We ran MACE-MPA-0 (machine-learned potential) on hexagonal VAl$_2$ (P6/mmm) and found that its frequency of the lowest Γ-point optical mode (negative values denote imaginary frequencies) is -41.33 cm-1.
We ran GGA-PBEsol on h-scandium nitride and found that its frequency of the lowest Γ-point optical mode (negative values denote imaginary frequencies) is 244.2 cm-1.
We ran r²SCAN on zircon-type LuVO4 (I41/amd) and found that its frequency of the lowest Γ-point optical mode (negative values denote imaginary frequencies) is 96.93 cm-1.
We ran LDA on dhcp aluminum and found that its frequency of the lowest Γ-point optical mode (negative values denote imaginary frequencies) is 87.24 cm-1.
We ran EAM (force field) on Fe2Co2Au3 (I4mm) (remark: doubtful: it relaxed to a cell whose proportions differ from the given one's by over 8%) and found that its frequency of the lowest Γ-point optical mode (negative values denote imaginary frequencies) is 59.80 cm-1.
When chalcopyrite magnesium silicon phosphide (+1.6% uniaxial strain along [001], other dimensions held) is calculated with GGA-PBEsol, the frequency of the lowest Γ-point optical mode (negative values denote imaginary frequencies) is 116.8 cm-1.
When monoclinic YGaAl$_2$O$_6$ (Cm) is calculated with MACE-MPA-0 (machine-learned potential), the frequency of the lowest Γ-point optical mode (negative values denote imaginary frequencies) is 83.17 cm-1.
When Li2O (Pn-3m) is calculated with PET-OMat-S (machine-learned potential), the frequency of the lowest Γ-point optical mode (negative values denote imaginary frequencies) is -134.7 cm-1.
We ran PET-OMAD-S (machine-learned potential) on trigonal InGa$_2$SbAs$_2$ (P3m1) and found that its frequency of the lowest Γ-point optical mode (negative values denote imaginary frequencies) is 40.70 cm-1.
We ran GGA-PBEsol on trigonal YScInN$_3$ (P3m1) and found that its frequency of the lowest Γ-point optical mode (negative values denote imaginary frequencies) is 104.7 cm-1, its one-third of the trace of the high-frequency dielectric tensor is 9.397 and its isotropically averaged refractive index n(λ → ∞) is 3.065.
When ZrTiSi2 (Pmmm) is calculated with PET-OMAD-S (machine-learned potential), the frequency of the lowest Γ-point optical mode (negative values denote imaginary frequencies) is 95.02 cm-1.
We ran PBE+D3(BJ) on HfPtS4 (P2/m) (+1.5% biaxial strain in the (100) plane) and found that its frequency of the lowest Γ-point optical mode (negative values denote imaginary frequencies) is -75.15 cm-1.
When cubic Li3Bi (Fm-3m) (-1.5% uniaxial strain along [111]) is calculated with GGA-PBEsol, the frequency of the lowest Γ-point optical mode (negative values denote imaginary frequencies) is 169.5 cm-1.
We ran PET-OMAD-S (machine-learned potential) on tetragonal Tc$_2$Al (I4/mmm) (-2.25% uniaxial strain along [001]) and found that its frequency of the lowest Γ-point optical mode (negative values denote imaginary frequencies) is 268.0 cm-1.
We ran GGA-PBEsol on a two-dimensional crystal of InSbSe$_2$Te (on the lattice of BiSbSe2Te) and found that its frequency of the lowest Γ-point optical mode (negative values denote imaginary frequencies) is 25.05 cm-1.
We ran GFN1-xTB (tight binding) on fluorite-type nickel disilicide (+3% uniaxial strain along [001], other dimensions held) and found that its frequency of the lowest Γ-point optical mode (negative values denote imaginary frequencies) is 133.5 cm-1.
We ran PBE+D3(BJ) on tetragonal arsenic pentafluoride (I4/m) (at 1 GPa) and found that its frequency of the lowest Γ-point optical mode (negative values denote imaginary frequencies) is -100.9 cm-1, its one-third of the trace of the high-frequency dielectric tensor is 2.247, its isotropically averaged refractive index n(λ → ∞) is 1.499 and its refractive index difference n$_e$ − n$_o$ is 0.088.
We ran PET-OMAD-S (machine-learned potential) on orthorhombic SrZrGe$_2$Si$_2$ (Imm2) and found that its frequency of the lowest Γ-point optical mode (negative values denote imaginary frequencies) is 32.43 cm-1.
When orthorhombic TaNb$_3$N$_4$ (Pmm2) (+4.5% biaxial strain in the (001) plane) is calculated with GGA-PBEsol, the frequency of the lowest Γ-point optical mode (negative values denote imaginary frequencies) is 152.0 cm-1.
We ran r²SCAN on tetragonal LaPdAl$_3$ (I4mm) and found that its frequency of the lowest Γ-point optical mode (negative values denote imaginary frequencies) is 92.44 cm-1.
We ran PET-MAD-S 1.6 (machine-learned potential) on monoclinic KSc$_2$AgS$_4$ (P2/m) and found that its frequency of the lowest Γ-point optical mode (negative values denote imaginary frequencies) is -36.89 cm-1.
We ran GGA-PBEsol on monoclinic Al$_6$PAs$_5$ (Pm) and found that its frequency of the lowest Γ-point optical mode (negative values denote imaginary frequencies) is 65.00 cm-1, its one-third of the trace of the high-frequency dielectric tensor is 9.349 and its isotropically averaged refractive index n(λ → ∞) is 3.058.
We ran PET-OMat-S (machine-learned potential) on hexagonal HfMoN$_2$ (P$\bar{6}$m2) and found that its frequency of the lowest Γ-point optical mode (negative values denote imaginary frequencies) is 122.5 cm-1.
When hexagonal TaNbC$_2$ (P$\bar{6}$) is calculated with PET-OMAD-S (machine-learned potential), the frequency of the lowest Γ-point optical mode (negative values denote imaginary frequencies) is 110.1 cm-1.